Q: What does DEVSIM, from AMSET on HSE06's bands give for Bi3ScS6 (space group R-3) (remark: with a gap too narrow to bar tunnelling)?
A: The on-state current of the n-type transistor is 76 μA/μm.

Task: estimate the DEVSIM, from AMSET on HSE06's bands result for NaHg2O2I (space group P6222).
Answer: on-state current of the n-type transistor 384 μA/μm

Q: What does DEVSIM, from AMSET on HSE06's bands give for Pb2SeI2 (space group R-3m)?
A: The on-state current of the n-type transistor is 505 μA/μm.